[HSE06] Ba2HgAsP (space group Cmc21): calculated bandgap energy = 0.7 eV